DFT results

Calculations on NaScSeTe (space group R3m, no. 160) with PET-MAD-S 1.6+D3(BJ) (machine-learned potential) yield an elastic tensor component C44 of 26.72 GPa, a ν_VRH of 0.215, a longitudinal wave velocity of the polycrystalline aggregate of 4.218 km/s, a transverse sound velocity vt of the polycrystalline aggregate of 2.541 km/s and a θD from elastic constants of 285.6 K.

With MACE-MPA-0 (machine-learned potential), we obtain for Y2RuAl (space group P4/mmm, no. 123) an elastic tensor component C44 of 49.91 GPa, a ν_VRH of 0.289, a longitudinal wave velocity of the polycrystalline aggregate of 4.891 km/s, a transverse sound velocity vt of the polycrystalline aggregate of 2.663 km/s and a θD from elastic constants of 315.9 K.

Calculations on PbTiF6 (space group Fm-3m, no. 225) with HSEsol yield an elastic tensor component C44 of 5.58 GPa and a ν_VRH of 0.354.

With SevenNet-l3i5 (machine-learned potential), we obtain for ZnSiSe3 (space group R-3, no. 148) an elastic tensor component C44 of 1.55 GPa and a ν_VRH of 0.341.

Calculations on K2HgTe (space group Fm-3m, no. 225) with GGA-PBEsol yield an elastic tensor component C44 of 13.56 GPa, a ν_VRH of 0.238, a longitudinal wave velocity of the polycrystalline aggregate of 2.543 km/s, a transverse sound velocity vt of the polycrystalline aggregate of 1.492 km/s and a θD from elastic constants of 151.7 K.

Calculations on Fe4HfSi3 (space group P4/mmm) with HISS yield an elastic tensor component C44 of 152.7 GPa, a ν_VRH of 0.240, a longitudinal wave velocity of the polycrystalline aggregate of 7.493 km/s, a transverse sound velocity vt of the polycrystalline aggregate of 4.381 km/s and a θD from elastic constants of 649.6 K.

Calculations on Na2AgTlCl6 (space group R3, no. 146) with GGA-PBEsol yield an elastic tensor component C44 of 8.59 GPa, a ν_VRH of 0.378, a longitudinal wave velocity of the polycrystalline aggregate of 3.271 km/s, a transverse sound velocity vt of the polycrystalline aggregate of 1.447 km/s and a θD from elastic constants of 166.9 K.

Calculations on PtAuAg2 (space group P-6m2) with SevenNet-0 (machine-learned potential) yield an elastic tensor component C44 of 14.94 GPa, a ν_VRH of 0.429, a longitudinal wave velocity of the polycrystalline aggregate of 3.301 km/s, a transverse sound velocity vt of the polycrystalline aggregate of 1.166 km/s and a θD from elastic constants of 152.7 K.

Calculations on In2AlNAs2 (space group I-4m2, no. 119) with GGA-PBEsol yield an elastic tensor component C44 of 42.25 GPa, a ν_VRH of 0.312, an empirical Vickers hardness estimate of 5.132 GPa, a longitudinal wave velocity of the polycrystalline aggregate of 4.806 km/s, a transverse sound velocity vt of the polycrystalline aggregate of 2.512 km/s and a θD from elastic constants of 300.4 K.

With SevenNet-0+D3(BJ) (machine-learned potential), we obtain for Sr2ScSbO6 (space group R-3, no. 148) an elastic tensor component C44 of 36.18 GPa, a ν_VRH of 0.415, a longitudinal wave velocity of the polycrystalline aggregate of 5.762 km/s, a transverse sound velocity vt of the polycrystalline aggregate of 2.194 km/s and a θD from elastic constants of 313.9 K.

Calculations on ordered ZnSe0.4Te0.6 (space group I-4m2, no. 119) with PET-OMAD-S (machine-learned potential) yield an elastic tensor component C44 of 34.15 GPa, a ν_VRH of 0.297, a longitudinal wave velocity of the polycrystalline aggregate of 3.961 km/s, a transverse sound velocity vt of the polycrystalline aggregate of 2.130 km/s and a θD from elastic constants of 240.0 K.

Calculations on CaGeTe2 (space group R-3m, no. 166) with PET-OMat-S (machine-learned potential) yield an elastic tensor component C44 of 40.14 GPa, a ν_VRH of 0.221, a longitudinal wave velocity of the polycrystalline aggregate of 3.998 km/s, a transverse sound velocity vt of the polycrystalline aggregate of 2.392 km/s and a θD from elastic constants of 252.7 K.

With PET-OMat-S (machine-learned potential), we obtain for Ca2Pd (space group I4/mcm, no. 140) an elastic tensor component C44 of 14.84 GPa, a ν_VRH of 0.279, a longitudinal wave velocity of the polycrystalline aggregate of 4.040 km/s, a transverse sound velocity vt of the polycrystalline aggregate of 2.237 km/s and a θD from elastic constants of 245.3 K.

Calculations on HfSn3S6Se2 (space group R-3m, no. 166) with PET-MAD-S 1.6 (machine-learned potential) yield an elastic tensor component C44 of 24.94 GPa, a ν_VRH of 0.249, a longitudinal wave velocity of the polycrystalline aggregate of 3.949 km/s, a transverse sound velocity vt of the polycrystalline aggregate of 2.282 km/s and a θD from elastic constants of 259.9 K.

With PET-OMat-S (machine-learned potential), we obtain for TiCdGa2 (space group P4/mmm, no. 123) an elastic tensor component C44 of 35.47 GPa, a ν_VRH of 0.290, a longitudinal wave velocity of the polycrystalline aggregate of 4.356 km/s, a transverse sound velocity vt of the polycrystalline aggregate of 2.368 km/s and a θD from elastic constants of 304.2 K.

With SevenNet-l3i5 (machine-learned potential), we obtain for Sc2InAlN4 (space group P3m1) an elastic tensor component C44 of 49.95 GPa, a ν_VRH of 0.343, a longitudinal wave velocity of the polycrystalline aggregate of 6.900 km/s, a transverse sound velocity vt of the polycrystalline aggregate of 3.369 km/s and a θD from elastic constants of 468.7 K.